Simulation summary

| formula | space group | case | method | remark | principal ⁵⁵Mn hyperfine value (smallest in size) [MHz] | principal ⁵⁵Mn hyperfine value (middle in size) [MHz] | principal ⁵⁵Mn hyperfine value (largest in size) [MHz] | core-polarization part of the isotropic ⁵⁵Mn hyperfine coupling [MHz] |
|---|---|---|---|---|---|---|---|---|
| hexagonal La2O3 | P-3m1 | Mn on La's site, charge +1, spin 3/2, about Cs symmetry, nucleus: Mn with 4 O at 1.76 to 1.83 Å, part of the defect and with the most spin | HSE06 | transition-metal guests' couplings missed their lab check; this charge is never the stable one; the orbital term is left out, and may be large | -94.9 | -108 | -131 | -230 |